Formula	Case	Method	Remark	Core-level Zn 2p3/2 binding energy (from the vacuum level of the adsorbate-free surface, calibrated to one measured line) [eV]
hydroxylated wurtzite ZnO(0001), with 5.6 bridging OH per nm²	surface Zn atom (bonded to 5 O, and to Cl of the adsorbate; 1.0 Å below the adsorbate-free surface's top heavy atom) beside intact adsorbed BCl3, coverage 0.92 per nm²	r2SCAN ΔSCF on r2SCAN+rVV10 geometries	its lab check passed, but had no case like this; the slab has an unscreened polarization field; the slab's own field lowers the top's lines by roughly 0.2 eV against the substrate's; its calibration, in a metal, may not carry over; at best metastable, as a reacted form is lower; a bond of the surface opens	1024.07